Calculations on a nanosheet of HfZrS4 (using the HfTiS4 cell parameters) with optB86b-vdW (remark: doubtful) yield a conduction-band effective mass of 0.36 m0.
Calculations on Rb2AuCuO2 (#12) with PBE yield a conduction-band effective mass of 1.04 m0.
Calculations on Ce2CdHgO6 (#155) (under biaxial strain of +3.6% in the (11-20) plane) with PBEsol (remark: doubtful) yield a conduction-band effective mass of 3.03 m0.
With PBEsol+D3(BJ), we obtain for LaLuO3 (#11) a conduction-band effective mass of 1.37 m0.
With PBEsol, we obtain for ScBiAl2O6 (#146) (+1.6% uniaxial deformation along [0001]) a conduction-band effective mass of 0.61 m0.
Calculations on tetragonal perovskite RbTaO3 (#99) with PBEsol yield a conduction-band effective mass of 0.42 m0.
Calculations on TiO2 (#154) with LDA+U yield a conduction-band effective mass of 1.39 m0. In experiments on TiO2 (anatase, I41/amd), the electron mass is 1 m_e (smallest effective mass, slightly oxygen-deficient).
Calculations on BN (Fmm2) with GFN1-xTB (tight binding) yield a conduction-band effective mass of 0.95 m0.
With LDA, we obtain for a sheet of GeSSe (on the lattice of SnSSe) (remark: doubtful: the gap is so narrow that the bands may be inverted) a conduction-band effective mass of 0.32 m0.
Calculations on PbSnO3 (#221) (P = 5 GPa) with rev-vdW-DF2 yield a conduction-band effective mass of 0.26 m0.
Calculations on cubic PbTiO3 (Pm-3m) with r²SCAN (remark: doubtful) yield a conduction-band effective mass of 0.72 m0.
With PBE, we obtain for GeSi3 (#8) (+2% uniaxial deformation along [001]) a conduction-band effective mass of 0.24 m0.